With r2SCAN+rVV10//rev-vdW-DF2, we obtain for the reaction RhCp(CO)2* + O* → Rh(CO)2* + cyclo[CH(O)CHCHCHCH]* on Rh(111) (remark: this method puts whole depositions too far uphill; the slab's lower magnetic state isn't used) a reaction energy relative to isolated adsorbed species, without coadsorbate interactions of 0.05 eV.

With r2SCAN+rVV10//rev-vdW-DF2, we obtain for the elementary step *SiOC(CF3)(CHC(CF3)(O)) → *hfac + *Si over Ru(0001) (hfac: hexafluoroacetylacetonate) (remark: not checked against measurements) a reaction energy relative to isolated adsorbed species, without coadsorbate interactions of -0.05 eV.

Calculations on the reaction Mo(cht)(CO)3 → Mo(cht)(CO)2* + CO (Mo(cht)(CO)3 = tricarbonyl(cycloheptatriene)molybdenum) at a full inhibitor layer of bis(dimethylamino)dimethylsilane (bound by SiMe2(NMe2)2 + H* → SiC4H12N* + C2H7N; 2.1 per nm²), less one molecule per cell, on OH-terminated amorphous SiO2 (4.1 OH nm⁻²) (1.45 nm² cell) with r2SCAN+rVV10 (remark: not checked against measurements; one patch of a glass that a learned potential made; the reference layer relaxed to a lower form; the separated products may be too high; the slab has a lower form) yield a reaction energy from the separated reactants to the separated products of 1.44 eV.

Calculations on the elementary step NH2NH* + * → NH2N* + H* on Mo(110) with RPBE//rev-vdW-DF2 (remark: not checked against measurements) yield a reaction energy relative to isolated adsorbed species, without coadsorbate interactions of -0.60 eV.